tetragonal Sc$_4$In$_2$O (I4/mmm) was studied in r²SCAN, where its size of the O NMR quadrupolar coupling C$_Q$ equals 1.80 MHz and its highest NQR transition frequency for O equals 0.541 MHz.
Within r²SCAN, Zr6CN3 (R3) is found to have a second-order elastic constant C$_{11}$ of 345 GPa, a second-order elastic constant C$_{12}$ of 140 GPa, a second-order elastic constant C$_{13}$ of 114 GPa, a second-order elastic constant C$_{33}$ of 369 GPa, a second-order elastic constant C$_{44}$ of 112 GPa and a second-order elastic constant C$_{14}$ of -4.1 GPa.
Within r²SCAN, cubic BaAg$_7$F$_{12}$ (Im$\bar{3}$) is found to have a total magnetic moment per atom of 0.15 Bohr magnetons per atom.
monoclinic PtCu$_6$Zn$_2$ (C2/m) was studied in r²SCAN, where its second-order elastic constant C$_{46}$ equals 2.3 GPa.
sodalite (Na$_4$Al$_3$Si$_3$O$_{12}$Cl) was studied in r²SCAN, where its second-order elastic constant C$_{11}$ equals 91.7 GPa, its second-order elastic constant C$_{12}$ equals 42.9 GPa and its second-order elastic constant C$_{44}$ equals 35.6 GPa.
Within r2SCAN+U, monoclinic Ni$_3$TeO$_8$ (P2) is found to have an occupation n_2p per O atom of 4.9 and a mean energy of the filled oxygen 2p states measured from the Fermi level of -3.38 eV.
tetragonal WNi$_6$Al (P4/mmm) was studied in r²SCAN, where its E$_f$ equals -0.23 eV/atom.
tetragonal Na$_5$CoO$_2$Se (P4/mmm) was studied in r²SCAN, where its shortest Co–O bond length equals 1.74 Å, its shortest Na–O bond length equals 2.28 Å and its shortest Na–Se bond length equals 3.09 Å.
monoclinic Cs$_2$RbAcBr$_6$ (P2$_1$/c) was studied in r2SCAN+rVV10, where its energy above the convex hull equals 54 meV atom⁻¹, its crystal binding energy relative to isolated atoms equals 3.66 eV/atom, its calculated density equals 4.03 g/cc and its formation energy with SOC equals -2.147 eV/atom.
orthorhombic La$_7$GdO$_{12}$ (I2$_1$2$_1$2$_1$) was studied in r²SCAN, where its total magnetic moment per atom equals 0.35 Bohr magnetons per atom.
Sn15Os3O14 (Cm) was studied in r2SCAN shifted to the HSE06 gap, where its calculated E$_{onset}$ − E$_g$ equals 0.26 eV, its optical absorption edge at 10 μm⁻¹ (direct transitions only) equals 3.06 eV, its direct-transition absorption coefficient α(589 nm) equals 0.00 per μm and its η$_{max}$ of an ideal 0.5 μm thick solar cell (direct transitions only) equals 8.5 %.
tetragonal Mg$_3$Ir$_5$Si$_2$ (P4/mbm) was studied in r²SCAN, where its DOS(E$_F$) equals 0.29 per eV per atom.
Within r2SCAN+U, monoclinic Rb$_2$PuF$_7$ (C2/c) is found to have a V$_{zz}$(Rb) of 2.04 ×10²¹ V/m², a Rb-site field-gradient asymmetry parameter of 0.73, a size of the Rb NMR quadrupolar coupling C$_Q$ of 6.59 MHz and a highest NQR transition frequency for Rb of 3.58 MHz.
monoclinic Rb$_2$Cd$_2$Se$_2$S (C2/m) was studied in r2SCAN+rVV10, where its energy above the convex hull equals 16 meV atom⁻¹, its crystal binding energy relative to isolated atoms equals 2.90 eV/atom and its calculated density equals 4.53 g/cc.
Within r²SCAN, Mg$_3$B$_7$O$_{13}$F boracite is found to have a mean Mg Bader volume of 5.4 Å^3, a mean B Bader volume of 1.2 Å^3, a mean O Bader volume of 13.3 Å^3 and a mean F Bader volume of 18.3 Å^3.
Within r²SCAN, tetragonal CaIr$_4$Si$_3$ (P4/mmm) is found to have a real permittivity ε′ at 633 nm of 1.7 and an imaginary part of the dielectric constant at a wavelength of 633 nm of 14.
tetragonal Ba$_5$Yb$_8$Zn$_4$O$_{21}$ (I4/m) was studied in r²SCAN, where its conduction-band effective mass along c equals 13 m_e.
cubic ScZrFeRu (F$\bar{4}$3m) was studied in r²SCAN, where its plasma frequency ω$_p$ equals 5.29 eV, its √⟨v_F²⟩ equals 6.19 ×10⁵ m/s, its bulk resistivity × electron mean free path equals 11.0 ×10⁻¹⁶ Ω m² and its spin polarization P of the electric current equals 1 %.
Within HSE, monoclinic Na$_2$BiPuS$_4$ (P2/m) is found to have a calculated direct gap E$_g$^dir of 2.29 eV.
monoclinic La$_6$Ge$_2$SiTe$_3$ (C2/m) was studied in r2SCAN+rVV10, where its Te 5p PDOS at E$_F$ (states/eV/Te atom) equals 0.039.
hexagonal Li$_3$P was studied in r²SCAN, where its mean Li Bader volume equals 3.7 Å^3 and its mean P Bader volume equals 47.3 Å^3.
orthorhombic AgC$_4$N$_3$ (Ima2) was studied in r2SCAN+rVV10, where its m$_h$* along a equals 1.2 m_e, its m$_h$* along c equals 3.4 m_e and its m$_h$* along b equals 6.4 m_e.
triclinic ScPSe$_2$S$_2$ (P$\bar{1}$) was studied in r2SCAN+rVV10, where its in-plane electron effective mass equals 0.75 m_e, its electron density-of-states effective mass equals 1.7 m_e, its conduction band effective density of states N$_c$ at 300 K equals 5.8e+19 cm^-3, its gap to the next-higher conduction band equals 0.55 eV, its hole mass equals 1.6 m_e and its m$_h$* (∥ layers) equals 1.4 m_e.
rhombohedral Pb$_2$LaUS$_6$ (R3) was studied in r2SCAN+rVV10, where its total magnetic moment per atom equals 0.00 Bohr magnetons per atom.